Task: estimate the r2SCAN+rVV10 result for a freestanding (100)-oriented ZrO₂ thin film 6 cation layers thick, cut from the ferroelectric orthorhombic Pca2_1 phase (P ∥ c, 2 HF(ads) per face, 26 Å² cell) (remark: not checked against measurements; sensitive to the arrangement of H).
Answer: magnitude of the vacuum-level offset between the two faces 0.00 eV and shift in bulk-based ionization potential from the bare-slab value (averaged over both surfaces) -0.17 eV